formula; space group; case; method; result
AgCuIn; P-6m2; at 3 GPa; DFT (PBEsol); DOS near EF (about ±0.4 eV) 0.222 states/eV per atom
C14 TiCr2; P6_3/mmc, no. 194; -; r2SCAN-L; DOS near EF (about ±0.4 eV) 0.771 states/eV per atom
orthorhombic LiCa5Cd5Sn; Imm2, no. 44; -; DFT (PBEsol); DOS near EF (about ±0.4 eV) 0.539 states/eV per atom
tetragonal Cr5B3; I4/mcm, no. 140; (001) plane strained biaxially by -1.5%; SCAN+rVV10; "DOS near EF (about ±0.4 eV) 0.726 states/eV per atom; total energy per atom referenced to zero strain 8.576 meV per atom; avg. in-plane stress (+ = tension) -10.07 GPa"
ZrRuCoGa; F-43m; -; WC; DOS near EF (about ±0.4 eV) 0.300 states/eV per atom
hexagonal GaB2As3; P6_3mc, no. 186; (0001) biaxial strain, ε∥ = +1%, ε⊥ = 0; DFT (PBEsol); "DOS near EF (about ±0.4 eV) 0.101 states/eV per atom; total energy per atom referenced to zero strain 2.465 meV per atom; avg. in-plane stress (+ = tension) 2.438 GPa"
orthorhombic WNi3; Pmmn, no. 59; -; HSE03; "DOS near EF (about ±0.4 eV) 0.452 states/eV per atom; Hill-averaged shear modulus GH 106.8 GPa; Hill-averaged Young's modulus 283.0 GPa; ν (Hill average) 0.325; vL (polycrystal) 5.635 km s⁻¹; transverse wave speed cT in a polycrystalline solid 2.869 km s⁻¹"
rhombohedral In6C3N2; R-3m, no. 166; -; DFT (PBEsol); "DOS near EF (about ±0.4 eV) 0.115 states/eV per atom; Hill-averaged shear modulus GH 49.55 GPa; Hill-averaged Young's modulus 129.6 GPa; single-crystal elastic constant C11 189.7 GPa; single-crystal elastic constant C12 100.1 GPa; single-crystal elastic constant C13 63.08 GPa"
SnTiSe4; C2; -; rVV10; DOS near EF (about ±0.4 eV) 0.396 states/eV per atom
tetragonal Ru4FeAl3; P4/mmm, no. 123; -0.75% uniaxial deformation along [001]; DFT (PBEsol); "DOS near EF (about ±0.4 eV) 0.655 states/eV per atom; largest on-site spin moment 2.441 Bohr magnetons; total energy per atom referenced to zero strain 0.661 meV per atom; tension-positive uniaxial stress -1.936 GPa"
rhombohedral Ca4As2HBr; R3m, no. 160; R3m chemical order, 30% hetero-pairs; DFT-LDA; DOS near EF (about ±0.4 eV) 0.367 states/eV per atom
monoclinic Y4CoRhPd; P2/m, no. 10; -; vdW-DF-cx; DOS near EF (about ±0.4 eV) 0.613 states/eV per atom
Y4RuNi3; I4/mmm; I4/mmm order with 50% unlike pairs; DFT (PBEsol); "DOS near EF (about ±0.4 eV) 0.607 states/eV per atom; Hill-averaged shear modulus GH 39.22 GPa; Hill-averaged Young's modulus 104.2 GPa; highest Γ-point phonon frequency of the simulation cell 205.9 cm^-1; energy relative to the ordered P4/mmm structure 8.509 meV per atom; ν (Hill average) 0.328"
Ag2SnSiTe4; Ama2; -; optPBE-vdW; DOS near EF (about ±0.4 eV) 0.209 states/eV per atom
orthorhombic Ag4InGa; Cmcm, no. 63; -; HSE12s; DOS near EF (about ±0.4 eV) 0.203 states/eV per atom
tetragonal Ta8Co2AlGa; P422, no. 89; (001) plane strained biaxially by -1%; DFT (PBEsol); "DOS near EF (about ±0.4 eV) 0.794 states/eV per atom; total energy per atom referenced to zero strain 4.356 meV per atom; avg. in-plane stress (+ = tension) -4.346 GPa"